Simulation summary

## imidazole adsorbed on bare β-Mo2N(001), coverage 0.69 per nm², intact
rev-vdW-DF2 results
remark: the surface is metastable, as it has a lower form
shortest bond length between an N atom of the adsorbate and an Mo atom of the surface: 2.14 angstrom

## a-InGaZnO (In:Ga:Zn = 3:1:2), O atom (bonded to 1 In and 2 Ga; 3.96 Å from the defect) at an O vacancy holding one H (charge +1; as H on metal; the missing O was bonded to 3 In; nearest metals In at 2.1 Å, In at 2.2 Å, In at 2.6 Å, Zn at 3.3 Å and Zn at 3.5 Å)
r²SCAN results
remark: not checked against measurements; a learned potential made the glass; without the cell's charged background, about 0.2 eV higher per unit of positive charge; with the core hole its sign may differ
O 1s BE shift (initial state only) vs. mean O BE of the defect-free film: 0.54 eV
initial-state O 1s core-level binding energy shift relative to the same atom in the defect-free structure: -0.20 eV

## (0001) plane of graphite, one impact of a neutral 48 eV Ar atom, incident along the normal, on a line that passes 0.70 Å from C at the top and 0.72 Å from C at the top, slab at 0 K, at the moment of the greatest force on the projectile
PBEsol on r²SCAN geometries results
remark: not checked against measurements; one trajectory, not a mean
potential energy with respect to the substrate at rest and the projectile at infinite separation: 19.84 eV

## gallium zinc oxide (amorphous, 1 Ga per 5 Zn), Zn atom (neighbours O at 1.91, 1.92 and 1.95 Å; nearest metal Zn at 2.89 Å; 1.85 Å from the defect) at an O vacancy (charge +1; the missing O was bonded to 1 Ga and 2 Zn; nearest metals Ga at 1.7 Å, Zn at 1.9 Å, Zn at 2.0 Å, Ga at 3.1 Å and Zn at 3.2 Å)
HSE06 on r²SCAN geometries results
remark: not checked against measurements; a learned potential made the glass; the isotropic part lacks core polarization; this form is never the stable one in HSE06
a_iso(⁶⁷Zn): 36.4 MHz
⁶⁷Zn HFC tensor principal value of least magnitude: 30.2 MHz
intermediate-magnitude ⁶⁷Zn A-tensor principal component: 31.7 MHz
largest-magnitude principal value of the ⁶⁷Zn hyperfine tensor: 47.4 MHz

## 4H-silicon carbide, Ta_i defect, net spin 0 μB at charge +3 and 1 μB at charge +2
HSE results
remark: such values missed their lab check
full width at half maximum of the emission band at 0 K for electron capture at charge +3: 0.34 eV
spectral width of the emission at T = 0 K (h⁺ capture, initial q = +2): 0.32 eV

## Si-Si scission by F⁻(aq) (Si model cluster: Si(SiH3)3-SiH3), 3 further explicit waters, etchant at 1 mol/L, direct path with no adduct
PBE0-D3(BJ)/SMD//B3LYP-D4 results
remark: this method missed its lab check; the change with temperature is unreliable
log₁₀(k_TST/s⁻¹) per bond (80 °C, [etchant] = 1 M): -8.9

## gas-phase electron-impact dissociative ionization e + NH2Cl → NH2⁺ + Cl + 2e
B2GP-PLYP-D3(BJ)//ωB97X-D3(BJ) results
remark: not checked against measurements
0 K thermochemical threshold energy: 13.52 eV

## SiBCN (amorphous, 8 at% H, model formula Si28B24N54C8H10), reaction Si-N + H2O → Si-OH + H-N of one molecule with one Si-N bond, at one 1.72 Å bond picked as typical, with the attacked Si bonded to 3 N and 1 C, and the leaving N to 1 B and 2 Si at angles of 108° and 117° to the bond, with the molecule beside it, before it reacts
r²SCAN+rVV10 results
remark: the glass is a bond-switching model; other bonds change too
r(Si_attacked–N_leaving): 1.73 angstrom
separation between the Si under attack and the incoming molecule's O: 2.78 angstrom
d(O_molecule–H_transferred): 1.02 angstrom
N(leaving)–H(transferred) distance: 2.98 angstrom